Calculations on Sn$_{2}$CuAu [Pnnm, No. 58] with DFT-PBE yield a cell volume per atom of 21.6 Å³/atom.

With PET-OMat-S (machine-learned potential), we obtain for YNaSi$_{2}$O$_{6}$ [P4/mmm, No. 123] (under 4 GPa pressure) a cell volume per atom of 9.1 Å³/atom.